Relaxed structures from a DFT study of these cases, among others:
- the reaction HCl(g) → HCl(surface, split or whole) on initially bare amorphous Al2O3, after adsorbing 0.9 HCl per nm²
- the reaction HCl(g) → HCl(surface, split or whole) on initially bare amorphous Al2O3, after adsorbing 2.7 HCl per nm²
- the removal of one surface atom as AlCl3(g) on initially bare amorphous Al2O3, after adsorbing 2.7 HCl per nm²
- the removal of one surface atom as H2O(g) on initially bare amorphous Al2O3, after adsorbing 2.7 HCl per nm²
- the reaction HCl(g) → HCl(surface, split or whole) on initially bare amorphous Al2O3, after adsorbing 5.4 HCl per nm²
- the removal of one surface atom as AlCl3(g) on initially bare amorphous Al2O3, after adsorbing 5.4 HCl per nm²
- the removal of one surface atom as H2O(g) on initially bare amorphous Al2O3, after adsorbing 5.4 HCl per nm²
- the reaction HCl(g) → HCl(surface, split or whole) on initially bare amorphous Al2O3, after adsorbing 7.2 HCl per nm²

They can include metastable forms and reference structures, such as a clean host or a free molecule. Learned potentials proposed many of the starting structures, and made any amorphous part.

The surface at one coverage (Al36ClH7O57), relaxed in r2SCAN+rVV10 with the first 52 atoms held:
101
Lattice="10.3634 0 0 -0.0736 10.699 0 0 0 30" pbc="T T F"
H 0.559 4.656 2
H 9.607 0.713 2.199
H 5.632 10.403 2.731
O 0.467 5.129 2.829
O 9.748 10.666 2.761
H 9.216 6.821 3.071
O 5.081 10.394 3.52
H 5.85 3.325 3.611
H 1.074 0.032 3.696
O 8.667 6.339 3.703
O 9.895 2.857 3.856
O 7.309 9.059 3.923
O 7.394 1.112 4.008
O 5.21 2.731 4.013
O 2.407 3.369 4.13
Al 9.449 4.684 4.081
Al 1.776 5.05 4.104
O 2.843 6.349 4.106
Al 8.641 10.293 4.097
O 1.708 0.529 4.281
Al 1.059 2.227 4.485
Al 5.694 1.061 4.626
O 7.882 4.029 4.639
O 9.609 8.793 4.656
Al 8.473 2.212 4.85
Al 5.698 9.097 4.78
Al 8.071 7.672 4.858
O 3.776 9.044 5.201
Al 3.864 3.176 5.336
O 0.419 4.942 5.326
O 9.387 0.712 5.424
Al 3.141 7.388 5.432
O 4.031 1.361 5.509
O 6.329 7.542 5.528
Al 2.936 10.63 5.5
O 5.972 10.427 5.972
Al 6.879 4.149 6.114
O 0.801 2.328 6.245
O 5.134 4.168 6.174
Al 10.305 8.272 6.16
O 1.593 7.613 6.329
O 9.011 7.104 6.36
O 7.605 2.534 6.503
O 2.728 4.054 6.619
Al 0.226 0.58 6.739
O 4.096 6.629 6.674
Al 0.954 4.024 6.781
O 1.936 10.629 6.955
O 7.274 5.504 7.122
Al 5.875 6.843 7.183
O 9.971 9.604 7.252
Al 4.009 4.947 7.604
Al 8.902 5.963 7.737
Al 5.946 10.159 7.693
Al 8.152 1.927 8.03
O 10.032 4.515 7.959
Al 1.885 7.195 8.04
O 6.342 8.417 8.142
O 9.835 1.4 8.195
O 7.273 0.463 8.528
O 4.441 10.556 8.545
O 2.437 5.626 8.581
O 5.199 5.984 8.647
O 0.119 7.38 8.645
O 4.642 3.501 8.682
Al 2.585 10.389 8.671
O 2.61 8.547 8.84
Al 10.116 9.137 8.948
O 2.419 1.528 9.193
O 7.699 3.159 9.162
Al 0.673 1.4 9.523
O 0.839 10.359 9.543
O 8.607 5.95 9.553
Al 3.59 2.655 9.82
Al 6.058 3.261 9.79
Al 9.614 4.237 9.825
Al 6.897 8.36 9.839
O 8.561 9.107 9.827
Al 7.83 0.015 10.209
Al 4.841 0.041 10.34
O 0.063 2.721 10.435
Al 2.284 5.328 10.359
Al 5.042 6.046 10.368
O 5.086 1.803 10.476
O 0.559 5.32 10.536
Al 10.132 6.876 10.54
O 6.262 9.85 10.605
Al 2.613 8.353 10.662
O 3.04 3.9 10.832
O 6.432 7.053 10.849
O 6.043 4.649 10.902
O 3.435 6.695 10.866
O 3.385 9.895 10.907
Al 7.609 5.601 11.095
O 0.965 8.007 11.053
O 8.452 1.13 11.264
O 8.607 4.15 11.409
Al 9.247 2.552 11.817
O 8.843 6.806 11.842
H 9.091 6.951 12.756
Cl 10.043 2.42 13.758

The surface at one coverage (Al36Cl3H9O57), relaxed in r2SCAN+rVV10 with the first 52 atoms held:
105
Lattice="10.3634 0 0 -0.0736 10.699 0 0 0 30" pbc="T T F"
H 0.559 4.656 2
H 9.607 0.713 2.199
H 5.632 10.403 2.731
O 0.467 5.129 2.829
O 9.748 10.666 2.761
H 9.216 6.821 3.071
O 5.081 10.394 3.52
H 5.85 3.325 3.611
H 1.074 0.032 3.696
O 8.667 6.339 3.703
O 9.895 2.857 3.856
O 7.309 9.059 3.923
O 7.394 1.112 4.008
O 5.21 2.731 4.013
O 2.407 3.369 4.13
Al 9.449 4.684 4.081
Al 1.776 5.05 4.104
O 2.843 6.349 4.106
Al 8.641 10.293 4.097
O 1.708 0.529 4.281
Al 1.059 2.227 4.485
Al 5.694 1.061 4.626
O 7.882 4.029 4.639
O 9.609 8.793 4.656
Al 8.473 2.212 4.85
Al 5.698 9.097 4.78
Al 8.071 7.672 4.858
O 3.776 9.044 5.201
Al 3.864 3.176 5.336
O 0.419 4.942 5.326
O 9.387 0.712 5.424
Al 3.141 7.388 5.432
O 4.031 1.361 5.509
O 6.329 7.542 5.528
Al 2.936 10.63 5.5
O 5.972 10.427 5.972
Al 6.879 4.149 6.114
O 0.801 2.328 6.245
O 5.134 4.168 6.174
Al 10.305 8.272 6.16
O 1.593 7.613 6.329
O 9.011 7.104 6.36
O 7.605 2.534 6.503
O 2.728 4.054 6.619
Al 0.226 0.58 6.739
O 4.096 6.629 6.674
Al 0.954 4.024 6.781
O 1.936 10.629 6.955
O 7.274 5.504 7.122
Al 5.875 6.843 7.183
O 9.971 9.604 7.252
Al 4.009 4.947 7.604
Al 8.939 6.025 7.746
Al 5.844 10.149 7.678
Al 8.047 1.732 8.045
O 10.166 4.653 7.987
Al 1.833 7.191 8.049
O 9.78 1.355 8.164
O 6.271 8.417 8.165
O 7.116 0.368 8.444
O 0.128 7.373 8.5
O 2.473 5.625 8.601
O 5.209 5.959 8.631
O 4.355 10.509 8.65
Al 2.484 10.332 8.679
O 4.519 3.554 8.848
Al 10.021 9.028 8.919
O 2.639 8.451 8.983
O 2.232 1.395 9.285
O 7.612 2.778 9.483
O 8.555 5.879 9.466
O 0.829 10.162 9.574
Al 0.392 1.237 9.657
Al 3.466 2.481 9.744
Al 9.899 4.661 9.847
Al 6.964 8.54 9.793
Al 5.952 3.196 9.964
O 8.636 9.048 10.008
O 0.134 2.978 10.21
Al 2.41 5.372 10.32
Al 5.223 6.127 10.325
Al 4.961 0.01 10.415
O 4.903 1.792 10.553
Al 2.867 8.302 10.748
O 9.361 0.929 10.818
H 1.624 3.351 10.845
O 2.584 3.666 10.78
O 0.763 5.657 10.769
O 6.552 7.16 10.794
O 6.439 9.95 10.796
O 6.104 4.699 10.918
O 3.573 6.594 10.923
Al 8.756 2.61 10.984
Al 7.732 5.714 11.033
O 3.637 9.76 11.145
Al 8.145 10.383 11.228
O 8.804 4.326 11.356
O 1.267 8.106 11.658
H 0.915 8.972 11.917
O 8.859 6.758 12.13
Al 0.271 6.627 12.15
Cl 7.28 1.849 12.492
H 8.532 7.612 12.48
Cl 8.776 9.551 13.141
Cl 1.079 5.926 13.952

The surface at one coverage (Al36Cl6H12O57), relaxed in r2SCAN+rVV10 with the first 52 atoms held:
111
Lattice="10.3634 0 0 -0.0736 10.699 0 0 0 30" pbc="T T F"
H 0.559 4.656 2
H 9.607 0.713 2.199
H 5.632 10.403 2.731
O 0.467 5.129 2.829
O 9.748 10.666 2.761
H 9.216 6.821 3.071
O 5.081 10.394 3.52
H 5.85 3.325 3.611
H 1.074 0.032 3.696
O 8.667 6.339 3.703
O 9.895 2.857 3.856
O 7.309 9.059 3.923
O 7.394 1.112 4.008
O 5.21 2.731 4.013
O 2.407 3.369 4.13
Al 9.449 4.684 4.081
Al 1.776 5.05 4.104
O 2.843 6.349 4.106
Al 8.641 10.293 4.097
O 1.708 0.529 4.281
Al 1.059 2.227 4.485
Al 5.694 1.061 4.626
O 7.882 4.029 4.639
O 9.609 8.793 4.656
Al 8.473 2.212 4.85
Al 5.698 9.097 4.78
Al 8.071 7.672 4.858
O 3.776 9.044 5.201
Al 3.864 3.176 5.336
O 0.419 4.942 5.326
O 9.387 0.712 5.424
Al 3.141 7.388 5.432
O 4.031 1.361 5.509
O 6.329 7.542 5.528
Al 2.936 10.63 5.5
O 5.972 10.427 5.972
Al 6.879 4.149 6.114
O 0.801 2.328 6.245
O 5.134 4.168 6.174
Al 10.305 8.272 6.16
O 1.593 7.613 6.329
O 9.011 7.104 6.36
O 7.605 2.534 6.503
O 2.728 4.054 6.619
Al 0.226 0.58 6.739
O 4.096 6.629 6.674
Al 0.954 4.024 6.781
O 1.936 10.629 6.955
O 7.274 5.504 7.122
Al 5.875 6.843 7.183
O 9.971 9.604 7.252
Al 4.009 4.947 7.604
Al 5.901 10.11 7.649
Al 8.915 5.935 7.682
O 9.983 4.475 7.888
Al 8.017 1.782 8.064
Al 2.008 7.267 8.073
O 9.727 1.285 8.24
O 6.367 8.468 8.256
O 4.391 10.573 8.478
O 6.882 0.557 8.601
O 2.436 5.62 8.594
O 5.23 5.98 8.621
O 0.312 7.403 8.666
Al 2.574 10.399 8.662
O 4.472 3.614 8.795
Al 10.14 9.127 8.908
O 2.757 8.547 9.025
O 7.619 3.17 9.119
O 2.325 1.531 9.266
O 0.915 10.293 9.438
O 8.688 5.917 9.453
Al 0.544 1.315 9.681
Al 9.119 4.147 9.659
Al 3.546 2.575 9.838
Al 6 3.421 9.784
O 8.84 8.605 9.925
Al 5.339 0.243 10.03
Al 7.102 8.552 9.977
O 10.213 2.846 10.257
Al 2.349 5.419 10.334
Al 5.208 6.212 10.333
Al 9.858 7.021 10.396
O 5.116 1.938 10.452
O 0.648 5.538 10.781
O 3.533 6.637 10.827
O 2.785 3.785 10.942
O 5.985 4.735 10.922
O 6.517 7.197 10.905
Al 2.814 8.376 10.907
O 6.562 10.041 10.886
O 3.787 10.051 10.867
O 0.952 8.103 11.076
O 8.54 4.198 11.414
H 2.247 3.512 11.717
H 0.431 5.205 11.68
Al 7.467 5.615 11.773
H 3.783 10.27 11.822
Al 9.485 2.759 11.929
O 8.95 6.741 11.947
Cl 0.31 0.716 11.957
H 0.788 8.374 11.993
O 7.957 1.719 12.291
Al 7.174 0.046 12.456
H 8.78 7.485 12.547
H 7.263 2.341 12.571
Cl 2.938 8.52 13.115
Cl 0.534 3.713 13.313
Cl 5.391 0.642 13.458
Cl 8.31 9.396 13.539
Cl 6.767 5.513 13.786

The surface at one coverage (Al36Cl6H12O57), relaxed in r2SCAN+rVV10 with the first 52 atoms held:
111
Lattice="10.3634 0 0 -0.0736 10.699 0 0 0 30" pbc="T T F"
H 0.559 4.656 2
H 9.607 0.713 2.199
H 5.632 10.403 2.731
O 0.467 5.129 2.829
O 9.748 10.666 2.761
H 9.216 6.821 3.071
O 5.081 10.394 3.52
H 5.85 3.325 3.611
H 1.074 0.032 3.696
O 8.667 6.339 3.703
O 9.895 2.857 3.856
O 7.309 9.059 3.923
O 7.394 1.112 4.008
O 5.21 2.731 4.013
O 2.407 3.369 4.13
Al 9.449 4.684 4.081
Al 1.776 5.05 4.104
O 2.843 6.349 4.106
Al 8.641 10.293 4.097
O 1.708 0.529 4.281
Al 1.059 2.227 4.485
Al 5.694 1.061 4.626
O 7.882 4.029 4.639
O 9.609 8.793 4.656
Al 8.473 2.212 4.85
Al 5.698 9.097 4.78
Al 8.071 7.672 4.858
O 3.776 9.044 5.201
Al 3.864 3.176 5.336
O 0.419 4.942 5.326
O 9.387 0.712 5.424
Al 3.141 7.388 5.432
O 4.031 1.361 5.509
O 6.329 7.542 5.528
Al 2.936 10.63 5.5
O 5.972 10.427 5.972
Al 6.879 4.149 6.114
O 0.801 2.328 6.245
O 5.134 4.168 6.174
Al 10.305 8.272 6.16
O 1.593 7.613 6.329
O 9.011 7.104 6.36
O 7.605 2.534 6.503
O 2.728 4.054 6.619
Al 0.226 0.58 6.739
O 4.096 6.629 6.674
Al 0.954 4.024 6.781
O 1.936 10.629 6.955
O 7.274 5.504 7.122
Al 5.875 6.843 7.183
O 9.971 9.604 7.252
Al 4.009 4.947 7.604
Al 5.965 10.078 7.712
Al 8.921 6.08 7.779
O 10.192 4.755 8.042
Al 8.04 1.831 8.078
Al 1.827 7.248 8.086
O 6.332 8.338 8.122
O 9.794 1.452 8.174
O 0.127 7.421 8.548
O 7.191 0.371 8.614
O 5.359 5.758 8.61
O 4.439 10.277 8.565
Al 2.501 10.373 8.6
O 2.587 5.774 8.707
O 4.263 3.587 8.882
Al 10.029 9.102 8.915
O 7.208 3.033 9.103
O 2.5 8.57 9.069
Al 5.874 4.225 9.346
O 8.177 6.474 9.343
O 2.963 1.151 9.448
O 0.762 10.371 9.521
Al 7.199 7.924 9.595
O 1.226 3.045 9.705
O 8.47 9.154 9.73
Al 0.209 4.48 9.815
Al 0.271 1.396 9.868
Al 3.13 2.782 10.03
Al 4.538 0.389 10.184
Al 7.82 10.683 10.439
O 8.86 1.502 10.481
Al 2.78 5.732 10.453
Al 7.871 3.053 10.833
O 9.113 4.358 10.785
O 1.026 5.768 10.793
Al 2.562 8.576 10.84
O 6.616 4.524 10.922
O 6.063 10.366 10.854
O 4.585 1.97 10.997
Al 7.854 5.776 10.959
O 6.534 7.233 11.083
O 3.219 4.224 11.21
O 3.555 7.146 11.206
O 3.333 10.077 11.271
H 2.749 0.032 11.665
H 5.208 2.218 11.707
O 0.994 8.318 11.688
H 5.944 10.061 11.783
H 0.438 9.09 11.944
Cl 1.204 1.267 12.034
H 3.777 4.246 12.011
O 8.951 6.728 12.096
Al 0.364 6.659 12.167
Al 5.135 7.162 12.159
H 8.597 7.622 12.331
Cl 8.613 9.824 12.482
Cl 7.088 2.258 12.718
Cl 5.044 5.44 13.411
Cl 5.155 8.871 13.432
Cl 1.193 6.071 13.98

The surface at one coverage (Al36Cl8H14O57), relaxed in r2SCAN+rVV10 with the first 52 atoms held:
115
Lattice="10.3634 0 0 -0.0736 10.699 0 0 0 30" pbc="T T F"
H 0.559 4.656 2
H 9.607 0.713 2.199
H 5.632 10.403 2.731
O 0.467 5.129 2.829
O 9.748 10.666 2.761
H 9.216 6.821 3.071
O 5.081 10.394 3.52
H 5.85 3.325 3.611
H 1.074 0.032 3.696
O 8.667 6.339 3.703
O 9.895 2.857 3.856
O 7.309 9.059 3.923
O 7.394 1.112 4.008
O 5.21 2.731 4.013
O 2.407 3.369 4.13
Al 9.449 4.684 4.081
Al 1.776 5.05 4.104
O 2.843 6.349 4.106
Al 8.641 10.293 4.097
O 1.708 0.529 4.281
Al 1.059 2.227 4.485
Al 5.694 1.061 4.626
O 7.882 4.029 4.639
O 9.609 8.793 4.656
Al 8.473 2.212 4.85
Al 5.698 9.097 4.78
Al 8.071 7.672 4.858
O 3.776 9.044 5.201
Al 3.864 3.176 5.336
O 0.419 4.942 5.326
O 9.387 0.712 5.424
Al 3.141 7.388 5.432
O 4.031 1.361 5.509
O 6.329 7.542 5.528
Al 2.936 10.63 5.5
O 5.972 10.427 5.972
Al 6.879 4.149 6.114
O 0.801 2.328 6.245
O 5.134 4.168 6.174
Al 10.305 8.272 6.16
O 1.593 7.613 6.329
O 9.011 7.104 6.36
O 7.605 2.534 6.503
O 2.728 4.054 6.619
Al 0.226 0.58 6.739
O 4.096 6.629 6.674
Al 0.954 4.024 6.781
O 1.936 10.629 6.955
O 7.274 5.504 7.122
Al 5.875 6.843 7.183
O 9.971 9.604 7.252
Al 4.009 4.947 7.604
Al 8.888 5.922 7.687
Al 5.888 10.193 7.675
O 10.091 4.592 7.912
Al 8.087 1.937 8.098
Al 2.021 7.249 8.058
O 9.73 1.269 8.226
O 6.287 8.49 8.222
O 4.509 0.026 8.623
O 6.905 0.687 8.586
O 2.525 5.63 8.598
Al 2.582 10.559 8.64
O 5.206 5.95 8.668
O 2.961 8.649 8.667
O 0.445 7.564 8.758
H 3.91 8.525 8.783
Al 10.14 9.207 8.916
O 4.657 3.395 8.963
O 7.832 3.421 9.007
O 2.164 1.653 9.05
O 8.667 6.073 9.426
O 0.994 10.286 9.556
Al 0.444 1.345 9.679
Al 6.284 3.601 9.82
Al 9.462 4.397 9.806
Al 3.402 2.54 9.855
Al 7.086 8.473 9.918
O 8.823 8.667 9.893
Al 5.652 0.647 9.992
O 10.302 2.892 10.331
Al 2.176 5.346 10.314
Al 5.107 6.198 10.416
Al 9.907 7.061 10.441
O 0.5 5.526 10.54
O 6.265 9.876 10.723
O 4.08 1.198 10.838
O 6.434 2.075 10.791
O 2.69 3.756 10.919
O 6.456 7.194 10.912
O 5.982 4.801 11.027
O 3.407 6.492 10.982
H 0.951 9.002 11.266
O 8.571 4.29 11.424
O 0.969 8.037 11.365
Cl 9.499 0.558 11.522
H 6.134 2.231 11.715
H 2.105 3.474 11.694
H 6.387 9.863 11.703
H 4.169 1.321 11.807
Al 7.472 5.702 11.777
O 8.869 6.904 11.935
Al 9.432 2.835 12.014
Al 2.517 7.546 12.183
Cl 3.602 9.317 12.525
H 9.297 6.91 12.797
Cl 0.894 3.038 13.207
O 8.157 2.547 13.358
Cl 5.095 2.137 13.596
H 7.88 3.457 13.623
Cl 7.142 10.097 13.669
Cl 2.002 6.311 13.789
Cl 6.973 5.497 13.875
Al 7.07 1.447 14.294
Cl 7.317 1.755 16.336

The surface at one coverage (Al36Cl8H14O57), relaxed in r2SCAN+rVV10 with the first 52 atoms held:
115
Lattice="10.3634 0 0 -0.0736 10.699 0 0 0 30" pbc="T T F"
H 0.559 4.656 2
H 9.607 0.713 2.199
H 5.632 10.403 2.731
O 0.467 5.129 2.829
O 9.748 10.666 2.761
H 9.216 6.821 3.071
O 5.081 10.394 3.52
H 5.85 3.325 3.611
H 1.074 0.032 3.696
O 8.667 6.339 3.703
O 9.895 2.857 3.856
O 7.309 9.059 3.923
O 7.394 1.112 4.008
O 5.21 2.731 4.013
O 2.407 3.369 4.13
Al 9.449 4.684 4.081
Al 1.776 5.05 4.104
O 2.843 6.349 4.106
Al 8.641 10.293 4.097
O 1.708 0.529 4.281
Al 1.059 2.227 4.485
Al 5.694 1.061 4.626
O 7.882 4.029 4.639
O 9.609 8.793 4.656
Al 8.473 2.212 4.85
Al 5.698 9.097 4.78
Al 8.071 7.672 4.858
O 3.776 9.044 5.201
Al 3.864 3.176 5.336
O 0.419 4.942 5.326
O 9.387 0.712 5.424
Al 3.141 7.388 5.432
O 4.031 1.361 5.509
O 6.329 7.542 5.528
Al 2.936 10.63 5.5
O 5.972 10.427 5.972
Al 6.879 4.149 6.114
O 0.801 2.328 6.245
O 5.134 4.168 6.174
Al 10.305 8.272 6.16
O 1.593 7.613 6.329
O 9.011 7.104 6.36
O 7.605 2.534 6.503
O 2.728 4.054 6.619
Al 0.226 0.58 6.739
O 4.096 6.629 6.674
Al 0.954 4.024 6.781
O 1.936 10.629 6.955
O 7.274 5.504 7.122
Al 5.875 6.843 7.183
O 9.971 9.604 7.252
Al 4.009 4.947 7.604
Al 5.635 10.221 7.64
Al 8.932 5.998 7.722
O 10.081 4.559 7.921
Al 8.051 1.521 7.956
Al 1.901 7.195 8.018
O 6.014 8.497 8.123
O 9.781 1.299 8.227
O 4.346 0.064 8.503
O 7.189 0.07 8.472
O 0.221 7.349 8.513
O 5.289 5.842 8.64
O 4.346 3.42 8.709
O 2.497 5.687 8.671
H 3.78 8.416 8.73
O 2.825 8.556 8.668
Al 2.549 10.464 8.711
H 5.296 3.404 8.903
Al 10.114 9.003 8.893
O 2.182 1.512 9.373
Cl 7.557 2.997 9.532
O 8.593 5.794 9.501
Al 6.938 9.171 9.564
O 0.881 10.143 9.566
Al 9.711 4.356 9.673
Al 0.416 1.192 9.752
O 8.65 8.695 9.81
Al 3.384 2.62 9.949
Al 5.457 6.235 10.323
O 0.029 2.857 10.39
Al 2.361 5.714 10.447
O 6.599 7.553 10.544
Al 8.287 7.109 10.601
O 0.49 5.175 10.789
O 9.383 0.596 10.947
O 2.686 3.962 10.888
O 3.883 6.676 10.919
O 4.571 1.78 11.02
O 6.345 10.183 10.988
O 3.504 9.642 11.063
H 8.945 1.342 11.376
O 1.608 7.178 11.385
Al 4.78 0.055 11.512
H 5.022 2.421 11.598
H 9.417 10.605 11.633
Al 1.112 3.549 11.678
Cl 6.098 4.708 11.735
Al 3.075 8.097 11.665
H 6.839 9.945 11.794
O 9.041 6.868 12.141
Al 0.379 6.297 12.294
Cl 1.534 1.67 12.696
O 0.8 4.685 13.072
Cl 8.573 9.757 13.428
O 3.061 8.245 13.473
Cl 5.046 0.129 13.645
O 0.395 7.301 13.845
Al 9.03 7.676 13.763
H 3.6 8.998 13.788
H 1.148 4.614 13.976
Al 1.877 7.649 14.738
Cl 7.758 6.795 15.153
Cl 2.608 5.765 15.421
Cl 1.63 9.202 16.117

The surface at one coverage (Al36Cl11H17O57), relaxed in r2SCAN+rVV10 with the first 52 atoms held:
121
Lattice="10.3634 0 0 -0.0736 10.699 0 0 0 30" pbc="T T F"
H 0.559 4.656 2
H 9.607 0.713 2.199
H 5.632 10.403 2.731
O 0.467 5.129 2.829
O 9.748 10.666 2.761
H 9.216 6.821 3.071
O 5.081 10.394 3.52
H 5.85 3.325 3.611
H 1.074 0.032 3.696
O 8.667 6.339 3.703
O 9.895 2.857 3.856
O 7.309 9.059 3.923
O 7.394 1.112 4.008
O 5.21 2.731 4.013
O 2.407 3.369 4.13
Al 9.449 4.684 4.081
Al 1.776 5.05 4.104
O 2.843 6.349 4.106
Al 8.641 10.293 4.097
O 1.708 0.529 4.281
Al 1.059 2.227 4.485
Al 5.694 1.061 4.626
O 7.882 4.029 4.639
O 9.609 8.793 4.656
Al 8.473 2.212 4.85
Al 5.698 9.097 4.78
Al 8.071 7.672 4.858
O 3.776 9.044 5.201
Al 3.864 3.176 5.336
O 0.419 4.942 5.326
O 9.387 0.712 5.424
Al 3.141 7.388 5.432
O 4.031 1.361 5.509
O 6.329 7.542 5.528
Al 2.936 10.63 5.5
O 5.972 10.427 5.972
Al 6.879 4.149 6.114
O 0.801 2.328 6.245
O 5.134 4.168 6.174
Al 10.305 8.272 6.16
O 1.593 7.613 6.329
O 9.011 7.104 6.36
O 7.605 2.534 6.503
O 2.728 4.054 6.619
Al 0.226 0.58 6.739
O 4.096 6.629 6.674
Al 0.954 4.024 6.781
O 1.936 10.629 6.955
O 7.274 5.504 7.122
Al 5.875 6.843 7.183
O 9.971 9.604 7.252
Al 4.009 4.947 7.604
Al 8.883 5.879 7.655
Al 5.833 10.169 7.673
Al 8.116 1.581 7.949
O 10.092 4.573 7.931
Al 2.08 7.321 8.058
O 6.225 8.46 8.145
O 9.837 1.302 8.236
O 7.382 0.069 8.367
O 3.036 8.729 8.546
O 2.536 5.717 8.591
Al 2.618 10.577 8.637
O 4.593 0.126 8.729
O 4.463 3.422 8.687
O 5.278 5.892 8.65
H 5.396 3.522 8.935
O 0.531 7.649 8.889
Al 10.2 9.277 8.928
O 2.298 1.594 9.177
O 8.712 6.013 9.396
H 3.51 8.674 9.419
Cl 7.549 3.044 9.473
Al 7.146 8.982 9.642
O 1.04 10.304 9.584
Al 0.518 1.325 9.725
Al 3.463 2.644 9.922
Al 9.714 4.515 9.906
O 8.865 8.708 9.901
O 0.324 3.033 10.191
Al 5.268 6.245 10.343
Al 9.787 7.091 10.307
Al 2.307 5.517 10.357
Al 4.967 0.06 10.544
H 1.186 3.344 10.613
O 0.585 5.708 10.602
O 6.38 7.632 10.666
O 2.687 3.902 10.79
O 6.612 10.332 10.796
O 3.578 6.675 10.884
O 3.902 9.416 10.905
O 9.55 0.636 11.007
O 4.366 1.64 11.109
O 5.759 4.954 11.424
H 10.148 0.122 11.58
O 8.906 4.433 11.583
H 6.396 7.819 11.623
Al 7.951 0.364 11.821
H 8.394 3.629 11.786
H 5.036 4.52 11.912
O 9.159 7.04 12.021
Al 3.481 8.128 11.965
H 6.606 5.141 12.506
H 8.986 7.895 12.469
Cl 1.444 8.323 12.558
Cl 1.603 1.519 12.688
Al 3.762 1.796 12.817
Cl 7.288 2.131 12.788
Al 9.018 5.548 12.991
H 0.481 3.945 13.351
O 7.263 5.282 13.35
Cl 8.377 9.649 13.354
Cl 4.949 7.615 13.459
Cl 4.115 3.681 13.736
Cl 4.622 0.162 13.832
O 0.071 4.718 13.764
H 6.777 5.65 14.096
Cl 9.147 6.749 15.112
Al 0.423 5.269 15.462
Cl 2.267 6.216 15.668
Cl 10.232 3.79 16.823

The surface at one coverage (Al36Cl11H17O57), relaxed in r2SCAN+rVV10 with the first 52 atoms held:
121
Lattice="10.3634 0 0 -0.0736 10.699 0 0 0 30" pbc="T T F"
H 0.559 4.656 2
H 9.607 0.713 2.199
H 5.632 10.403 2.731
O 0.467 5.129 2.829
O 9.748 10.666 2.761
H 9.216 6.821 3.071
O 5.081 10.394 3.52
H 5.85 3.325 3.611
H 1.074 0.032 3.696
O 8.667 6.339 3.703
O 9.895 2.857 3.856
O 7.309 9.059 3.923
O 7.394 1.112 4.008
O 5.21 2.731 4.013
O 2.407 3.369 4.13
Al 9.449 4.684 4.081
Al 1.776 5.05 4.104
O 2.843 6.349 4.106
Al 8.641 10.293 4.097
O 1.708 0.529 4.281
Al 1.059 2.227 4.485
Al 5.694 1.061 4.626
O 7.882 4.029 4.639
O 9.609 8.793 4.656
Al 8.473 2.212 4.85
Al 5.698 9.097 4.78
Al 8.071 7.672 4.858
O 3.776 9.044 5.201
Al 3.864 3.176 5.336
O 0.419 4.942 5.326
O 9.387 0.712 5.424
Al 3.141 7.388 5.432
O 4.031 1.361 5.509
O 6.329 7.542 5.528
Al 2.936 10.63 5.5
O 5.972 10.427 5.972
Al 6.879 4.149 6.114
O 0.801 2.328 6.245
O 5.134 4.168 6.174
Al 10.305 8.272 6.16
O 1.593 7.613 6.329
O 9.011 7.104 6.36
O 7.605 2.534 6.503
O 2.728 4.054 6.619
Al 0.226 0.58 6.739
O 4.096 6.629 6.674
Al 0.954 4.024 6.781
O 1.936 10.629 6.955
O 7.274 5.504 7.122
Al 5.875 6.843 7.183
O 9.971 9.604 7.252
Al 4.009 4.947 7.604
Al 8.867 5.892 7.63
Al 5.751 10.225 7.666
O 10.107 4.582 7.907
Al 8.095 1.582 7.995
Al 2.075 7.238 8.089
O 6.136 8.502 8.173
O 9.83 1.304 8.255
O 4.452 0.21 8.405
O 7.313 0.08 8.469
O 5.289 5.913 8.636
O 3.008 8.66 8.58
Al 2.681 10.573 8.624
O 4.483 3.472 8.712
O 2.522 5.654 8.744
H 3.937 8.538 8.814
H 5.428 3.571 8.917
O 0.49 7.599 8.866
Al 10.227 9.274 8.909
O 2.329 1.642 9.306
O 8.685 5.921 9.388
Cl 7.569 3.103 9.491
O 1.085 10.306 9.469
Al 7.117 9.19 9.639
Al 0.59 1.345 9.724
Al 9.793 4.47 9.706
O 8.834 8.736 9.823
Al 3.623 2.564 9.938
Al 9.668 7.121 10.213
Al 5.327 6.373 10.297
O 0.036 2.982 10.365
O 0.501 5.648 10.628
Al 2.333 5.576 10.658
O 6.402 7.767 10.657
O 3.65 6.827 10.798
O 2.905 3.884 10.932
O 4.049 9.669 11.018
O 6.726 10.338 11.049
O 4.774 1.81 11.109
O 10.174 0.807 11.272
H 7.514 0.216 11.387
Cl 6.041 4.89 11.643
H 6.681 7.775 11.59
H 0.177 0.044 11.736
Al 5.181 0.12 11.683
H 5.182 2.497 11.67
H 2.59 3.563 11.812
Al 3.364 8.308 11.761
O 9.326 6.987 11.935
Al 9.958 2.466 12.094
Cl 1.29 8.776 12.172
O 9.563 4.255 12.517
H 8.814 7.578 12.521
Al 0.159 5.79 12.615
O 1.949 5.799 12.597
Cl 8.011 1.832 12.903
Cl 1.453 2.351 13.24
H 8.816 4.271 13.157
O 3.997 7.577 13.292
Cl 5.066 0.109 13.797
Al 3.11 6.08 13.918
Cl 7.454 8.077 13.973
H 4.365 8.174 13.961
Cl 4.181 4.329 14.325
O 10.11 6.31 14.314
Cl 7.571 4.694 14.946
H 0.511 6.54 14.898
Al 8.534 6.566 15.171
Cl 2.291 6.879 15.73
Cl 8.926 7.287 17.085
